Computed values

Calculations on Ge on Si's site next to interstitial Cr in diamond cubic Si [Fd-3m] (charge +1, spin 5/2, about C2v symmetry, nucleus: Si with 4 Si at 2.35 to 2.42 Å and 1 Cr at 2.74 Å, 2.74 Å from the atom with the most spin) with DD-PBE0 on HSE06 geometries yield a net unpaired spin inside the atomic Voronoi polyhedron of 0.064 electrons.